Computed values

1. transition state of the gas-phase reaction Ru(cyclo[CHCHCHCHN])(EtCp) + C6H5OH → Ru(OC6H5)(cyclo[CHCHCHCHN]) + EtCpH, singlet path; second reactant: a molecular model of a phenolic hydroxyl; surface modeled: an oxidised carbon mask, or a resist; EtCpH: 1-ethylcyclopentadiene: ωB97X-D3(BJ) d(H–C) of the forming bond 1.34 angstrom, H–C Mayer bond order (forming bond) 0.52
2. reactant complex of the gas-phase protolysis Pt(CH3)(cod)(OH) + H2O → Pt(cod)(OH)2 + CH4, singlet; cod: 1,5-cyclooctadiene: ωB97X-D3(BJ) r_H–C (bond formed during the reaction) 4.47 angstrom, Mayer bond order of the H–C bond formed in the reaction 0.00
3. protolysis transition state (Co(CH2CHCH2)(CO)3 + HN(CH3)2 → Co(N(CH3)2)(CO)3 + CH3CHCH2, gas phase), triplet path: ωB97X-D3(BJ) d(H–C) of the forming bond 1.40 angstrom, H–C Mayer bond order (forming bond) 0.64
4. the product complex of the gas-phase protolysis Rh(CH2CHCH2)3 + CH3CH2OH → Rh(CH2CHCH2)2(CH3CH2O) + CH3CHCH2, singlet: ωB97X-D3(BJ) r_H–C (bond formed during the reaction) 1.10 angstrom, Mayer bond order of the H–C bond formed in the reaction 0.95
5. reactant complex of the gas-phase protolysis Rh(MeCp)(chd) + HCOOH → Rh(HCOO)(chd) + MeCpH, singlet; MeCpH: 1-methylcyclopentadiene, chd: 1,3-cyclohexadiene: ωB97X-D3(BJ) r_H–C (bond formed during the reaction) 2.58 angstrom, Mayer bond order of the H–C bond formed in the reaction 0.03
6. transition state of the gas-phase protolysis Ru(CH3)Cp(CO)2 + HCOOH → Ru(HCOO)(CH3)(CO)2 + CpH, singlet path: ωB97X-V d(H–C) of the forming bond 1.60 angstrom, H–C Mayer bond order (forming bond) 0.32
7. product complex of the gas-phase protolysis Rh(EtCp)(CO)2 + HCl → RhCl(CO)2 + EtCpH, singlet; EtCpH: 1-ethylcyclopentadiene: ωB97X-D3(BJ) r_H–C (bond formed during the reaction) 1.10 angstrom, Mayer bond order of the H–C bond formed in the reaction 0.92
8. protolysis transition state (Co(CH2CHCH2)(CO)3 + (CH3)3CNH2 → Co((CH3)3CNH)(CO)3 + CH3CHCH2, gas phase), triplet path: ωB97X-D3(BJ) d(H–C) of the forming bond 1.41 angstrom, H–C Mayer bond order (forming bond) 0.61
9. pre-reaction complex of the gas-phase protolysis Ta(CH3)3Cl2 + CH3OH → Ta(CH3O)(CH3)2Cl2 + CH4, singlet: ωB97X-D3(BJ) r_H–C (bond formed during the reaction) 2.30 angstrom, Mayer bond order of the H–C bond formed in the reaction 0.00
10. transition state of the gas-phase silylation Rh(EtCp)(cod) + SiH4 → Rh(SiH3)(cod) + EtCpH, singlet path, step 2 of 2; EtCpH: 1-ethylcyclopentadiene, cod: 1,5-cyclooctadiene: ωB97X-D3(BJ) r_H–C (bond formed during the reaction) 1.64 angstrom, Mayer bond order of the H–C bond formed in the reaction 0.34
11. the reactant complex of the gas-phase protolysis Nb(CH3)3Cl2 + CH3OH → Nb(CH3O)(CH3)2Cl2 + CH4, singlet: ωB97X-D3(BJ) r_H–C (bond formed during the reaction) 2.32 angstrom, Mayer bond order of the H–C bond formed in the reaction 0.00
12. product complex of the gas-phase protolysis Rh(EtCp)(CO)2 + CH3CH2OH → Rh(CH3CH2O)(CO)2 + EtCpH, singlet; EtCpH: 1-ethylcyclopentadiene: ωB97X-D3(BJ) r_H–C (bond formed during the reaction) 1.10 angstrom, Mayer bond order of the H–C bond formed in the reaction 0.89